Computed values

## PdIn2 (space group Fm-3m)
r²SCAN+rVV10 results
compression modulus: 96 GPa